{"compound": "ZrNi4As2", "space_group": "No. 136", "method": "r2SCAN", "remark": "metallic, and in good metals electrons carry most of the heat", "ratio of bulk to shear moduli (K/G)": 2.61, "longitudinal sound velocity [km s⁻¹]": 5.74, "vt [km s⁻¹]": 2.89, "average acoustic velocity [km s⁻¹]": 3.24, "θD [K]": 409, "lower limit of lattice thermal conductivity [W/m·K]": 1.2}
{"compound": "Ba3CrN3", "space_group": "No. 176", "method": "r2SCAN", "remark": "metallic, and in good metals electrons carry most of the heat", "ratio of bulk to shear moduli (K/G)": 1.64, "longitudinal sound velocity [km s⁻¹]": 3.48, "vt [km s⁻¹]": 2.02, "average acoustic velocity [km s⁻¹]": 2.24, "θD [K]": 233, "lower limit of lattice thermal conductivity [W/m·K]": 0.51}
{"compound": "Hf2Al6Si", "space_group": "No. 12", "method": "r2SCAN", "remark": "metallic, and in good metals electrons carry most of the heat", "ratio of bulk to shear moduli (K/G)": 1.67, "longitudinal sound velocity [km s⁻¹]": 5.66, "vt [km s⁻¹]": 3.26, "average acoustic velocity [km s⁻¹]": 3.62, "θD [K]": 421, "lower limit of lattice thermal conductivity [W/m·K]": 1.0}
{"compound": "La6Rh3Au", "space_group": "P21/m", "method": "r2SCAN", "remark": "metallic, and in good metals electrons carry most of the heat", "ratio of bulk to shear moduli (K/G)": 3.56, "longitudinal sound velocity [km s⁻¹]": 2.91, "vt [km s⁻¹]": 1.32, "average acoustic velocity [km s⁻¹]": 1.48, "θD [K]": 143, "lower limit of lattice thermal conductivity [W/m·K]": 0.32}